1. a-SiO2 with 2.1 OSiMe3/nm² and 2.1 OH/nm², etch step (*O)3Si(OSi(CH3)3) + HCl(g) → (*O)3SiCl + Si(CH3)3(OH)(g) (HCl replacing OSi(CH3)3), initial coordination shell of the reacting Si: 4 O at 1.59, 1.61, 1.65 and 1.65 Å, scissile bond 1.59 Å, supercell area 1.45 nm²: r²SCAN+rVV10 (remark: one patch of a glass that a learned potential made; one site of one small amorphous model; the saddle covers only a later part of the step) Si-Cl distance at the transition state (a bond that the reaction forms) 2.14 Å, O-H distance at the transition state (a bond that the reaction forms) 0.97 Å, chlorine–hydrogen separation in the transition state for the bond that breaks 3.45 Å, silicon–oxygen separation in the transition state for the bond that breaks 2.09 Å
2. amorphous In-Ga-Zn oxide (In:Ga:Zn = 5:1:3), O atom (bonded to 3 In and 1 Ga; 3.96 Å from the defect) at an O vacancy with one H 2.5 Å away (charge -1; as H on metal; the missing O was bonded to 3 In and 1 Zn; the metals nearest to the vacant site are In at 1.6 Å, In at 1.8 Å, Zn at 2.7 Å, In at 2.7 Å and In at 3.3 Å): HSE06 on r²SCAN geometries (remark: such values missed their lab check; a learned potential made the glass; metals trap two of the electrons, and in HSE06 such forms are almost never as stable as charge +1) NQCC C_Q for ¹⁷O -2.91 MHz
3. zinc-blende GaAs (F-43m), N on As's site next to a vacancy of As, net spin 0 μB at charge +1 and 1 μB at charge 0: HSE06 (remark: one charge is never the lowest (negative U); such energies were too low in their lab check) vertical photoionization energy for electron emission from charge state 0 1.04 eV, Eem^vert (h⁺ capture, initial q = 0) 0.31 eV, vertical optical ionization energy, hole to the valence band, initial charge state +1 1.32 eV
4. transition state 1 of F⁻-driven Si-N bond cleavage in SiF3-N(SiH3)2 (cluster model of Si3N4) in water, 1 further explicit water, etchant at 1 mol/L, associative path; at this point: Si-F forms: B3LYP-D4/C-PCM r(Si–N_leaving) 1.695 Å, unsigned wavenumber of the imaginary mode 54 cm^-1, forming Si–F bond distance 2.893 Å, forming bond–leaving group bond angle 178 degrees